formula & symmetry & system & theory & result \\
\hline
trigonal InAl$_{3}$N$_{3}$Sb & P3m1, trigonal & - & DFT-LDA & mean density of states in a window of roughly ±0.2 eV centred on E$_{F}$ 0.138 states/eV per atom \\
In6Al2O & Fm-3m & - & DFT (r2SCAN) & mean density of states in a window of roughly ±0.2 eV centred on E$_{F}$ 0.420 states/eV per atom \\
ScZrIr2 & Fm-3m & - & WC & mean density of states in a window of roughly ±0.2 eV centred on E$_{F}$ 0.776 states/eV per atom; Fermi-surface average of v$_{F}$ 4.856 10⁵ m/s \\
rhombohedral Zr$_{2}$CO & R-3m, rhombohedral & - & r²SCAN+rVV10 & mean density of states in a window of roughly ±0.2 eV centred on E$_{F}$ 0.280 states/eV per atom; Fermi-surface average of v$_{F}$ 6.740 10⁵ m/s; free-carrier plasma energy averaged over all directions 5.920 eV; in-plane Drude plasma frequency 6.783 eV; intraband plasma frequency ω$_{p}$ (E ∥ c) 3.619 eV; direction-averaged ρλ 12.12 10⁻¹⁶ Ω m² \\
SrCa2LaIr & P4/mmm & - & vdW-DF & mean density of states in a window of roughly ±0.2 eV centred on E$_{F}$ 0.682 states/eV per atom \\
tetragonal TiPtAl$_{5}$ & P4/mmm, tetragonal & - & DFT (PBEsol) & mean density of states in a window of roughly ±0.2 eV centred on E$_{F}$ 0.496 states/eV per atom; modulus of rigidity (Hill average) 57.57 GPa; E$_{Hill}$ 149.0 GPa; second-order elastic constant C$_{11}$ 219.1 GPa; second-order elastic constant C$_{12}$ 48.32 GPa; second-order elastic constant C$_{13}$ 90.20 GPa \\
tetragonal CdAgPt$_{2}$In$_{2}$ & P-4m2, tetragonal & - & DFT-LDA & mean density of states in a window of roughly ±0.2 eV centred on E$_{F}$ 0.447 states/eV per atom \\
tetragonal Ca$_{4}$AuZn & P4/mmm, tetragonal & - & HSEsol & mean density of states in a window of roughly ±0.2 eV centred on E$_{F}$ 0.691 states/eV per atom \\
trigonal BaSrCu$_{2}$Si$_{2}$ & P-3m1, trigonal & at the lattice parameters of BaCaCu$_{2}$Si$_{2}$ & DFT (r2SCAN) & mean density of states in a window of roughly ±0.2 eV centred on E$_{F}$ 0.674 states/eV per atom; free-carrier plasma energy averaged over all directions 4.733 eV; in-plane Drude plasma frequency 5.668 eV; intraband plasma frequency ω$_{p}$ (E ∥ c) 1.719 eV; direction-averaged ρλ 12.50 10⁻¹⁶ Ω m²; basal-plane resistivity scaling figure of merit (ρ$_{0λ}$) 9.041 10⁻¹⁶ Ω m² \\
monoclinic CdSnZn$_{2}$Te$_{4}$ & C2/m, monoclinic & +2% (010) biaxial strain & DFT (PBEsol) & mean density of states in a window of roughly ±0.2 eV centred on E$_{F}$ 0.178 states/eV per atom; energy relative to the unstrained structure 6.027 meV per atom; mean in-plane stress σ$_{∥}$ (positive = tensile) 1.837 GPa \\
Ru2Ni & I4/mmm & on the lattice of Ru2Pt & DFT-LDA & mean density of states in a window of roughly ±0.2 eV centred on E$_{F}$ 1.297 states/eV per atom; Fermi-surface average of v$_{F}$ 3.622 10⁵ m/s \\
hexagonal Sb2Te & P-3m1 & -0.75% biaxial strain in the (10-10) plane & OFR2 & mean density of states in a window of roughly ±0.2 eV centred on E$_{F}$ 0.071 states/eV per atom \\